DFT (PBEsol) predicts that the band of the O-H stretch of weakly hydrogen-bonded OH bonded to Hf and Si (one mode per cell) at the reacting site after the step O-HfI3* + H2S → O-HfI2(SH)* + HI (earlier: HfI4 binds at O-H and loses I as HI) on α-cristobalite SiO2(101) with 4.9 single silanols per nm² (1.6 nm² cell) (remark: such values missed their lab check in r2SCAN+rVV10; the product may have lower forms) has a vibrational frequency in the harmonic approximation of 3333 cm^-1.
DFT (r2SCAN) gives Si on Hf's site next to a vacancy of Hf in monoclinic HfO2 (P21/c) (charge -3, C1 symmetry, local vibrational mode: the highest of 3, mainly a stretch of O-Si) (remark: its lab check passed, but had no case like this) a vibrational frequency in the harmonic approximation of 1096 cm^-1, a wavenumber ν̃ in the harmonic approximation (Si-30 replacing Si-28 on the defect's Si site) of 1083 cm^-1 and a harmonic vibrational frequency with ¹⁸O substituted for ¹⁶O at an O site 1.58 Å from the defect Si atom of 1069 cm^-1.
r2SCAN+rVV10 predicts that the band of the umbrella of CH3 bonded to Si (3 modes per cell) at the reacting site before the step O-SiMe3* + ZnEt2 → O-ZnEt* + SiMe3Et (earlier: SiMe3(NMe2) binds at O-H and loses NMe2 as HNMe2) on hydroxylated α-Al2O3(0001), with 15.3 bridging OH per nm² (1.4 nm² cell) (remark: such values missed their lab check in r2SCAN+rVV10) has an intensity-weighted harmonic frequency ΣI_iω_i/ΣI_i of 1246 cm^-1 and a harmonic wavenumber after deuteration (H → D) of 992 cm^-1.
DFT (PBEsol) gives the band of the W-Cl stretch of Cl bonded to W (one mode per cell) at the reacting site after the step WCl5 → WCl4* + Cl* on bare (111)-oriented Rh (supercell cross-section 1.0 nm²) (remark: such values missed their lab check in r2SCAN+rVV10; the product may have lower forms) a vibrational frequency in the harmonic approximation of 369 cm^-1.
r2SCAN+rVV10 gives the band of the antisymmetric C-H stretch of CH3 bonded to Pt (6 modes per cell) at the reacting site after the step Pt(MeCp)Me3 → C9H15Pt* + H* (Pt(MeCp)Me3 dissociates at a C-H bond of the ring's methyl) on Ru(0001), with a quarter layer of O in hcp hollows (2×2) (1.0 nm² cell) (remark: such values missed their lab check in r2SCAN+rVV10; the product may have lower forms) an intensity-weighted harmonic frequency ΣI_iω_i/ΣI_i of 3109 cm^-1, an anharmonic wavenumber ν̃_anh (Morse approximation) of 2978 cm^-1 and a harmonic wavenumber after deuteration (H → D) of 2305 cm^-1.
HSE06 at r2SCAN's lattice gives the (N_O–V_Y) defect complex in cubic Y2O3 (Ia-3, #206) (charge +4, C1 symmetry, local vibrational mode: the 2nd highest of 6) (remark: its lab check passed, but had no case like this) a vibrational frequency in the harmonic approximation of 1437 cm^-1.
DFT (PBEsol) predicts that the band of the bend of CH bonded to two C and two Mo (mixed with the bend of CH bonded to two C and Mo; C-C stretch of CH bonded to two C and two Mo; the 6th highest in wavenumber of 7 such; 2 modes per cell) at the reacting site after the step RuCp2 → Ru(C5H5)* + C5H5* on bare Mo(110) (1.1 nm² cell) (remark: such values missed their lab check in r2SCAN+rVV10; the product may have lower forms) has an intensity-weighted harmonic frequency ΣI_iω_i/ΣI_i of 842 cm^-1.
rev-vdW-DF2 gives the band of the scissor of GeH2 bonded to Ge and Si (one mode per cell) at the reacting site after the step Ge2H6(g) → Ge2H5* + H* (at two bonded surface atoms (bare Si and bare Si)) on (110)-oriented silicon with hydrogen surface termination outside the reaction site (supercell cross-section 1.3 nm²) (remark: the product may have lower forms) a vibrational frequency in the harmonic approximation of 820 cm^-1.
rev-vdW-DF2 predicts that the band of the antisymmetric N-C stretch of CH3 bonded to N (mixed with the rock of CH3 bonded to N; 3 modes per cell) at the reacting site after the step C-H* + Hf(NMe2)4 → C-Hf(NMe2)3* + HNMe2 on diamond(111) with each topmost C atom bonded to one H atom (supercell cross-section 0.9 nm²) (remark: the product may have lower forms) has an intensity-weighted harmonic frequency ΣI_iω_i/ΣI_i of 1133 cm^-1.
DFT (PBEsol) predicts that the band of the Hf-Cl stretch of Cl bonded to Hf (the higher in wavenumber of 2 such; one mode per cell) at the reacting site before the step O-H* + O-HfCl3* → (O)2HfCl2* + HCl (earlier: HfCl4 binds at O-H and loses Cl as HCl) on InGaZnO4 (amorphous, surface OH: 6.9 nm⁻²) (supercell cross-section 1.2 nm²) (remark: such values missed their lab check in r2SCAN+rVV10; one small patch, and a learned potential made the glass) has a vibrational frequency in the harmonic approximation of 385 cm^-1.
DFT (r2SCAN) predicts that the (B_Ga–Mg_Ga) defect complex in zinc-blende GaAs (charge -1, Cs symmetry, local vibrational mode: the 5th highest of 6) has a vibrational frequency in the harmonic approximation of 328 cm^-1 and a harmonic mode frequency ω (defect Mg as ²⁶Mg instead of ²⁴Mg) of 319 cm^-1.
rev-vdW-DF2 gives the band of the wag of NH2 bonded to Al (mixed with the rock of NH2 bonded to Al; the higher in wavenumber of 2 such; one mode per cell) at the reacting site before the step N-H* + N-Hf(NH2)3* → (N)2Hf(NH2)2* + NH3 (earlier: HfCl4 binds at N-H and loses Cl as HCl, then NH3 replaces the grafted group's Cl with NH2, releasing HCl (three times)) on AlN(10-10) passivated with one NH2 group on every outermost Al and one H atom on every outermost N (supercell cross-section 0.9 nm²) a vibrational frequency in the harmonic approximation of 672 cm^-1.
DFT (r2SCAN) predicts that Si_i in 3C-SiC (3C polytype, charge 0, C2v symmetry, local vibrational mode: the highest of 4, mainly a stretch of C-Si) (remark: may lie within the host's longitudinal optical band) has a vibrational frequency in the harmonic approximation of 1022 cm^-1 and a wavenumber ν̃ in the harmonic approximation (Si-30 replacing Si-28 on the defect's Si site) of 1019 cm^-1.
rev-vdW-DF2 predicts that the band of the antisymmetric deformation of CH3 bonded to N (the higher in wavenumber of 2 such; 2 modes per cell) at the reacting site before the step SiMe3* → SiMe2* + Me* (earlier: SiMe3(NMe2) dissociates at its bond to NMe2) on bare Ir(111) (1.0 nm² cell) (remark: such values missed their lab check in r2SCAN+rVV10) has an intensity-weighted harmonic frequency ΣI_iω_i/ΣI_i of 1423 cm^-1.
rev-vdW-DF2 predicts that the band of the bend of NH bonded to two Si (mixed with the wag of CH2 bonded to C and Si; one mode per cell) at the reacting site after the step N-H* + Si(nPr)(OMe)3 → N-Si(nPr)(OMe)2* + MeOH on β-Si3N4(0001) surface terminated with 6.0 NH2 and 6.0 NH per nm² (supercell cross-section 1.5 nm²) (remark: such values missed their lab check in r2SCAN+rVV10; the product may have lower forms) has a vibrational frequency in the harmonic approximation of 1202 cm^-1.
r2SCAN+rVV10 predicts that the band of the O-H stretch of OH bonded to two Zr (one mode per cell) at the reacting site after the step O-H* + MoO2Cl2 → O-MoO2Cl* + HCl on (001) facet of monoclinic ZrO2 hydroxylated to 7.5 bridging OH sites per nm² (supercell cross-section 1.1 nm²) (remark: such values missed their lab check in r2SCAN+rVV10; the product may have lower forms) has a vibrational frequency in the harmonic approximation of 3827 cm^-1, an anharmonic wavenumber ν̃_anh (Morse approximation) of 3640 cm^-1 and a harmonic wavenumber after deuteration (H → D) of 2787 cm^-1.
r2SCAN+rVV10 predicts that the band of the Ge-O stretch of OH bonded to Ge (2 modes per cell) at the reacting site after the step O-H* + HfCl4 → O-HfCl3* + HCl on Ge(100)-2×1 saturated with one OH and one H per dimer (OH groups aligned on one side of the row) (supercell cross-section 1.3 nm²) (remark: the product may have lower forms) has an intensity-weighted harmonic frequency ΣI_iω_i/ΣI_i of 669 cm^-1 and a harmonic wavenumber after deuteration (H → D) of 653 cm^-1.
PBEsol at r2SCAN's lattice gives the (Si_In–Zn_In) defect complex in bixbyite In2O3 (charge 0, C1 symmetry, local vibrational mode: the highest of 4 found about its light atoms, mainly a stretch of O-Si) (remark: its lab check passed, but had no case like this; the structure may be metastable in r2SCAN) a vibrational frequency in the harmonic approximation of 777 cm^-1.